When tetragonal SnRh₅Ca₂Si₂ in P4/mbm, #127 is calculated with DFT-r2SCAN, the interband ε2 (3 eV) is 9.8 and the interband ε2 (5 eV) is 7.7.